## a bilayer of GaSe-type Ga2SSe (S-Ga-Ga-Se from the bottom) on GaSe-type Ga2SSe (Se-Ga-Ga-S from the bottom) with its upper layer shifted 7/12 of the cell's long diagonal from AbbA AccA stacking, sites lettered from the bottom, anions in capitals, AbbA BaaB is at 1/3
r2SCAN+rVV10 results
remark: not checked against measurements
ΔE w.r.t. AbbA BaaB stacking: 10.06 meV per unit cell
van der Waals gap (distance between facing atomic planes): 3.212 angstrom